{"formula": "gaseous CrO2(OH)(OiPr)⁺", "case": "doublet, cation of: hydroxo(isopropoxo)dioxochromium", "xc": "ωB97X-D3(BJ)", "remark": "the ion is at best metastable", "Hirshfeld spin population on the hydroxo ligand": 0.00, "Hirshfeld spin population on the isopropoxo ligand": 0.97}